compound, space group, case, theory, remark, vacuum work function [eV]
(111) Sc₂Ir₆B surface, Fm-3m, 4.6 Å thick film, HSE06 hybrid DFT, -, 4.91
(11-20) Nb₂GaC MAX phase surface, -, 7.8 Å thick film, r2SCAN meta-GGA, -, 3.55
(100) WAg surface, Cmme, 9.4 Å thick film, v2-sregTM, -, 4.17
(10-11) MgZr₂ surface, C2/m, 10.9 Å thick film, DFT (PBEsol), -, 3.88
(010) Zr₂AlSi₂ surface, C2/c, 5.2 Å thick film, r2SCAN+SOC, "doubtful: the k-mesh, or the interpolation on it, may be too coarse", 3.85
(001) Ba₂MoO₄ surface, I4/mmm, 6.7 Å thick film, DFT-LDA, -, 1.44
(001) V₇W₂Mo₂ surface, C2/m, 5.7 Å thick film, optPBE-vdW, -, 4.06
(10-10) La₃RhAl₃Ge₂ surface, P-62m, 18.7 Å thick film, DFT (PBEsol), -, 2.74
(110) Co₄PtNi surface, Pmm2, 4.1 Å thick film, DFT (PBEsol), -, 5.20
ScNi, Pm-3m, "(110) surface, 8.8 Å film", DFT-LDA, -, 3.67
(11-20) Ba₂PdCuP₂ surface, P-6m2, 8.3 Å thick film, r2SCAN meta-GGA, -, 3.04
Nb5Mo4Ru, P4/mmm, "(110) surface, 9.0 Å film", r2SCAN meta-GGA, -, 4.49